Calculated properties

| formula | symmetry | method | formation energy referenced to the C2/m phases of K2AuI5 and K2AuBr5 [meV per atom] |
|---|---|---|---|
| K2AuIBr4 | C2/m | hybrid DFT (HSE06) | 10.72 |